Computed values

Q: What does r2SCAN give for Pd<sub>7</sub>GaAs<sub>2</sub>(100) in I4/mmm, no. 139 (3.9 Å slab)?
A: The mean distance to the closest neighbouring atom is 2.487 Å, the height difference between the highest and lowest nuclei in the film is 2.994 Å and the shortest nearest-neighbor distance is 2.424 Å.

Q: What does PET-OMat-S (machine-learned potential) give for the (101) surface of Zr5Ag in P4/mmm (12.2 Å film)?
A: The surface formation energy is 1.6 J/m^2.

Q: What does HSEsol give for Pd<sub>5</sub>AuIn<sub>6</sub>(001) in P2/m, no. 10 (7.0 Å slab)?
A: The theoretical E<sub>gap</sub> is 0.0 eV.

Q: What does r2SCAN give for Cd<sub>Ge</sub> (site 2 of 3) in IrGe<sub>4</sub> in P3<sub>1</sub>21, no. 152 (sublattice concentration 1/24)?
A: The lattice parameter along the a axis is 6.249 Å, the cell parameter along the c axis is 7.852 Å, the average distance from the impurity site to the 4 nearest atoms is 2.737 Å and the change in average atomic volume is 1.270 %.

Task: estimate the PBEsol result for Sr substituting for Y (site 1 of 2) in hexagonal YGaO3 in P63cm (1 in 6).
Answer: theoretical largest spacing between adjacent energy levels near the Fermi level 2.712 eV and theoretical highest occupied to lowest unoccupied eigenvalue gap 0.000 eV

Task: estimate the r²SCAN+SOC result for the (100) surface of ZrTaC2 in P4/nmm (4.8 Å film).
Answer: density of states within about 0.2 eV of the Fermi energy 0.387 states/eV per atom

Q: What does HSE06 give for Pt<sub>Ir</sub> in Sc<sub>4</sub>Ir<sub>2</sub>In in R-3m, no. 166 (sublattice concentration 1/8)?
A: The density of states within about 0.4 eV of the Fermi energy is 0.414 states/eV per atom.

Q: What does PBEsol+DMFT give for Ta<sub>4</sub>CoSi in I422, no. 97?
A: The maximum long-time d-shell magnetic moment in the paramagnetic phase is 0.136 μ_B, the maximum short-time (τ = 0) d-shell moment is 1.468 μ_B and the quasi-particle mass in units of the bare band mass is 1.067.